First-principles data

the reaction Ru(Me-amd)2(CO)2(g) + 1/3 O3(g) → Ru(s) + 2 CH3NC(CH3)NCH2(g) + 2 CO(g) + H2O(g), Me-amd: N,N'-dimethylacetamidinate / ωB97M-V with measured sublimation enthalpies (remark: this method missed its lab check) / ΔH_298K for the reaction -0.01 eV
reaction Ir(hfac)(CO)2(g) + 2 HCOOH(g) → Ir(s) + CF3CHO(g) + 7 CO(g) + 1/2 H2(g) + 3 HF(g), hfac: hexafluoroacetylacetonate / ωB97M(2) with measured sublimation enthalpies (remark: the same calculation in ωB97M-V missed its lab check) / ΔH_298K for the reaction 3.55 eV